Calculated properties

Q: What does DFT (LDA) give for SnPbAs2 (space group No. 160)?
A: The volume per atom is 32.6 A^3/atom.

Q: What does PW91 give for SnZrHfO6 (space group No. 156)?
A: The volume per atom is 11.1 A^3/atom.